Computed values

Formula & System & Functional & Remark & Result \\
\hline
Si self-diffusion along the Σ3 (111)[1-10] symmetric tilt grain boundary in diamond-cubic Si & charge 0 & DD-PBE0 & not checked against measurements; its electronic state is unsure; a filled level lies in the conduction band, so the defect's own charge may not be the cell's; not relaxed in its magnetic state & change in diffusion activation energy from bulk to boundary (direction of lowest activation energy) -0.31 eV \\
W diffusion along the [1$\bar{1}$00] symmetric tilt boundary with a (11$\bar{2}$3) boundary plane in hcp Ru & - & r²SCAN & this method missed its lab check; may depend on the cell's width & change in diffusion activation energy from bulk to boundary (direction of lowest activation energy) -2.51 eV; activation energy in the easiest direction minus the bulk value, plus the segregation energy -2.81 eV \\